DFT results

ordered Mg0.5Zn0.5Se (space group P3m1), under uniaxial strain of +3% in the [0001] direction | DFT-r2SCAN | unit-cell parameter a 4.066 Å | cell parameter along the c axis 20.77 Å | calculated density 4.148 g/cm^3 | mean nearest-neighbor separation 2.506 Å | minimum distance from Mg to its nearest neighbors 2.540 Å | maximum distance from Mg to its first-shell neighbors 2.619 Å
Cs2CdSe2 (space group Ibam), cell parameters taken from Cs2CdS2 | DFT-HSE06 | calculated lowest direct band-gap energy E_dir 3.202 eV
TiAgGe2 (space group P4/nmm) | BEEF-vdW | density of states within about 0.2 eV of the Fermi energy 0.521 states/eV per atom
Y2ScFe9 (space group R-3m) | DFT-PBEsol | density of states within about 0.4 eV of the Fermi energy 1.068 states/eV per atom | DOS spin polarization near E_F -13.56 % | largest on-site spin moment 1.795 μB
Ru2NiPdSi2 (space group P4/mmm) | rMS-RPBEl | enthalpy of formation -0.31 eV atom⁻¹
LaZnPS (space group R-3m) | BEEF-vdW | calculated energy gap 0.27 eV
Li2BaSiO4 (space group I-42m), under biaxial strain of -2% in the (100) plane | evGW@r²SCAN | calculated lowest direct band-gap energy E_dir 7.984 eV | median optical transition energy 14.43 eV
HfFeHg4 (space group F-43m) | DFT-PBEsol | calculated density 14.25 g/cm^3 | mean nearest-neighbor separation 2.932 Å | unit-cell parameter a 7.847 Å | average nearest-neighbor distance at the 6-coordinate Hg site 2.774 Å